formula & space group & system & theory & remark & ²³Na isotropic hyperfine coupling constant [MHz] & b(²³Na) [A∥ = a + 2b] [MHz] \\
\hline
quartz (O2Si) & P3221 & (Ge_Si–Na_i) defect complex, charge 0, spin 1/2, about C1 symmetry, nucleus: Na with 6 O at 2.19 to 2.41 Å, part of the defect, 2.76 Å from the atom with the most spin & hybrid DFT (HSE06) & this charge is never the stable one; the isotropic part lacks core polarization & 1.91 & 0.43 \\